DFT results

Q: What does r2SCAN give for In₂Al₉GeAs₂Sb₁₀ (No. 8) (large pair separation)?
A: The shortest Ge–Ge distance is 7.464 Å.

Q: What does r2SCAN give for Rb₆In₅GeAs₆ (No. 2) (intermediate pair)?
A: The shortest Ge–Ge distance is 3.432 Å.

Task: estimate the r2SCAN result for Au₁₆Al₇Ge (No. 69) (closely spaced impurity pair) (remark: doubtful: the cells may differ in a second way, such as a distortion that only some of them made, so their differences needn't come from the stated change).
Answer: shortest Ge–Ge distance 3.243 Å

Task: estimate the r2SCAN result for Yb₉Si₁₃Ge₂ (No. 8) (intermediate pair).
Answer: shortest Ge–Ge distance 3.777 Å

Task: estimate the r2SCAN result for Mn₆Co₂Al₇Ge (No. 38) (closely spaced impurity pair).
Answer: shortest Ge–Ge distance 2.748 Å

Task: estimate the r2SCAN result for In6Al5GeP10Sb2 (Cm) (far pair).
Answer: shortest Ge–Ge distance 7.539 Å

Q: What does r2SCAN+rVV10 give for Ti9Ge2Te16 (Cm) (close pair)?
A: The shortest Ge–Ge distance is 3.269 Å.

Task: estimate the r2SCAN result for Ag₂₅Ge₂ (No. 139) (intermediate pair).
Answer: shortest Ge–Ge distance 4.127 Å

Task: estimate the r2SCAN result for Al13Ge2P10Sb5 (P1) (middle pair).
Answer: shortest Ge–Ge distance 4.631 Å

Q: What does r2SCAN give for Y₃Ag₃Al₇Ge (No. 8) (closely spaced impurity pair)?
A: The shortest Ge–Ge distance is 2.786 Å.